Formula  Symmetry  System  Theory  Remark  Result
UPdSb  P63/mmc  -  DFT-r2SCAN  doubtful: this method may have relaxed the cell to another structure than the given one  near-Fermi-level density of states (DOS, window half-width ≈ 0.2 eV) 0.898 states/eV per atom
Y3CuO  P4/mbm  -  v2-sregTM  -  near-Fermi-level density of states (DOS, window half-width ≈ 0.2 eV) 0.767 states/eV per atom
PrLi2In  Fm-3m  -  DFT-r2SCAN  -  near-Fermi-level density of states (DOS, window half-width ≈ 0.2 eV) 2.147 states/eV per atom; average band velocity magnitude at E_F 0.530 10⁵ m/s; degree of spin polarisation around E_F 87.65 %; highest spin moment of any atom 2.073 μ_B
Cs2KTiF6  Fm-3m  -  DFT (LDA)  -  near-Fermi-level density of states (DOS, window half-width ≈ 0.2 eV) 0.819 states/eV per atom; degree of spin polarisation around E_F 100 %; highest spin moment of any atom 0.695 μ_B
MgHfZrAg  P4mm  -  vdW-DF-C09  -  near-Fermi-level density of states (DOS, window half-width ≈ 0.2 eV) 0.501 states/eV per atom; average band velocity magnitude at E_F 4.311 10⁵ m/s
NbRe2S3Se3  P3m1  -  DFT-r2SCAN  -  near-Fermi-level density of states (DOS, window half-width ≈ 0.2 eV) 0.771 states/eV per atom
MoNiAg2Al6  Amm2  -  vdW-DF-cx  -  near-Fermi-level density of states (DOS, window half-width ≈ 0.2 eV) 0.333 states/eV per atom
YFe2S6  P-31m  -  DFT-r2SCAN  -  near-Fermi-level density of states (DOS, window half-width ≈ 0.2 eV) 0.776 states/eV per atom; degree of spin polarisation around E_F -19.05 %; highest spin moment of any atom 2.091 μ_B
ordered Zr0.5Ti0.5N  C2/m  -3% uniaxial strain along [100]  DFT-r2SCAN  -  near-Fermi-level density of states (DOS, window half-width ≈ 0.2 eV) 0.383 states/eV per atom; total energy per atom referenced to zero strain 11.73 meV per atom; σ_uniaxial (tensile > 0) -11.26 GPa
YHf2Al4  I4/mmm  +1.6% biaxial strain in the (001) plane  DFT-r2SCAN  doubtful: the average over energy may be far from the value at the Fermi level itself, and can even change the other way  near-Fermi-level density of states (DOS, window half-width ≈ 0.2 eV) 0.726 states/eV per atom
BaZn2Al  Cmcm  -  OFR2  -  near-Fermi-level density of states (DOS, window half-width ≈ 0.2 eV) 0.505 states/eV per atom
Gd3Pb7  Cmmm  -  DFT-r2SCAN  -  near-Fermi-level density of states (DOS, window half-width ≈ 0.2 eV) 0.437 states/eV per atom; degree of spin polarisation around E_F -3.41 %; highest spin moment of any atom 7.192 μ_B